Computed values

Task: estimate the r²SCAN+rVV10 result for the reaction O(surface) + 2 HF(g) → 2 F(surface) + H2O(g) on rearranged form of fluorinated β-Ga2O3(010), with terminal F and bridging F, after replacing 1.5 O per nm² by 2 F each (1.37 nm² cell) (remark: not checked against measurements).
Answer: average reaction energy from zero to this coverage -1.07 eV and interval-averaged reaction energy (coverage from 0.7/nm² to the current coverage) -1.28 eV

Q: What does DFT-LDA give for tetragonal (P42/nmc) HfO2 with Ce on 6.25% of the cation sites (clamped to the polar phase's (001) plane at -2% biaxial strain, in its own lowest orientation, one quasi-random Hf30Ce2O64 cell) (remark: the same calculation in r2SCAN+rVV10 missed its lab check; functionals disagree widely)?
A: The mean static relative permittivity at constant strain is 45.4, the static relative permittivity perpendicular to the film (constant strain, fourfold axis normal to the film) is 20.0, the lowest principal static κ at fixed strain is 20.0, the second-largest principal static permittivity at constant strain is 54.6 and the highest principal static k value at fixed strain is 61.7.

Task: estimate the scalar-relativistic PBE0 result for an isolated pair of neutral Ti and Mo atoms (lowest electronic state found, relative to the separate atoms) (remark: not checked against measurements).
Answer: potential energy of interaction with the atoms 1.2 Å apart 34.29 eV, potential energy of interaction with the atoms 1.3 Å apart 18.66 eV, potential energy of interaction with the atoms 1.4 Å apart 9.240 eV, potential energy of interaction with the atoms 1.5 Å apart 3.896 eV, potential energy of interaction with the atoms 1.6 Å apart 0.816 eV and potential energy of interaction with the atoms 1.8 Å apart -1.365 eV

Q: What does B2GP-PLYP-D3(BJ)//ωB97X-D3(BJ) give for the Ta⁻ + SH channel in DEA to Ta(SH) in the gas phase (remark: not checked against measurements; a ground state's spin is unsure; spin-contaminated; an atom's spin-orbit lowering may be too small)?
A: The thermochemical threshold E_th(0 K) is 3.49 eV.

Task: estimate the r2SCAN meta-GGA result for the 14 O atoms (those within 4 Å of the defect) at interstitial H (charge -1; as H on metal; nearest metals Ga at 1.7 Å, Ga at 1.8 Å, Ga at 2.3 Å, Ga at 2.8 Å and In at 3.3 Å) in amorphous In-Ga-O with In:Ga = 1:5 (remark: not checked against measurements; a learned potential made the glass; usually not the lowest form at this charge; without the cell's charged background, about 0.2 eV higher per unit of positive charge).
Answer: mean initial-state O 1s core-level shift (CLS) in binding energy vs. the same atoms without the defect -0.19 eV

Q: What does r2SCAN meta-GGA give for an In atom (with a share of the trapped electrons; neighbours O at 2.17, 2.18, 2.18 and 2.24 Å; nearest metal Ga at 2.62 Å; 3.84 Å from the defect) at interstitial H (charge -1; as a hydroxyl; nearest metals Ga at 2.6 Å, Ga at 2.7 Å, Zn at 2.8 Å, In at 2.9 Å and In at 3.0 Å) in amorphous InGaZnO4 of low density (5.53 g/cm³) (remark: a learned potential made the glass; metals trap two of the electrons, and in HSE06 such forms are almost never as stable as charge +1; includes a lasting rearrangement of the glass)?
A: The number of s electrons gained within the atom's sphere on introducing the defect is 0.10.

Q: What does rev-vdW-DF2 with HSE06 band edges give for the point defect Cl_{As} in AlAs₄In₃ in P4̄3m, cubic (an ordered alloy, with the pure elements as reservoirs) (remark: not checked against measurements)?
A: The E_form (E_F at midgap) is -0.49 eV and the favoured charge state with the Fermi energy at the middle of the band gap is 2 e.

Q: What does HSE06-D3//r²SCAN+rVV10 give for HBr adsorbate on a bare silicon (100) substrate, p(2×2) buckled-dimer surface (coverage 0.85 per nm², reacted: split into Br (on Si) and H (on Si), 1 Br-H bond opened) (remark: the same calculation in r2SCAN+rVV10 missed its lab check)?
A: The adsorption energy of the reacted state relative to the gas-phase molecule (negative if exothermic) is -2.98 eV.

Task: estimate the transition-state theory on rev-vdW-DF2//r²SCAN+rVV10 result for the reaction [C4H9S]* + SiH3(NiPr2) → NiPr2* + [C4H9S]SiH3 (SiH3(NiPr2) = (diisopropylamino)silane) at a full inhibitor layer of butanethiol (bound by BuSH → C4H9S* + ½ H2; 6.1 per nm²), less one molecule per cell, on clean Cu(111) surface (1.48 nm² cell, gas at 10 Pa) (remark: not checked against measurements; a surface atom is drawn up, over an unknown barrier; from a constrained structure, not a true saddle; with estimated vibrations).
Answer: log10 k_fwd (k_fwd in s⁻¹, adsorbed reactant) at 250 °C -20.5

Q: What does PBE0-D3(BJ)//ωB97X-D3(BJ) give for the formation of the Zn(SH)⁺/SH⁻ ion pair in electron collisions with free Zn(SH)₂ molecules (remark: not checked against measurements)?
A: The thermochemical threshold E_th(0 K) is 9.52 eV.

Q: What does transition-state theory on RPBE with r²SCAN+rVV10's prefactor give for Ir/Ir(111), single adatom at a B-type step with alternating Ir and Mg edge atoms (remark: the same calculation in r2SCAN+rVV10 missed its lab check on barriers; the adatom is metastable, as it's lower once it enters or rearranges the surface; the added element's arrangement is assumed)?
A: The k_edge per path for hopping along the step foot (T = 25 °C) is 0.72 s⁻¹, the k_edge per path for hopping along the step foot (T = 100 °C) is 230 s⁻¹, the k_edge per path for hopping along the step foot (T = 250 °C) is 160000 s⁻¹ and the k_edge per path for hopping along the step foot (T = 400 °C) is 6.2e+06 s⁻¹.

Task: estimate the r2SCAN meta-GGA result for the point defect Cᵢ in trinickel silicide in Pm3̄m, cubic (most stable site, C next to 6 Ni).
Answer: energy quantum of the softest of the three localised carbon vibrations with the host held fixed 95 meV, second-lowest of the three local vibrational mode energies of C (host atoms fixed) 95 meV and vibrational quantum hν of C in a rigid host (stiffest of three modes) 95 meV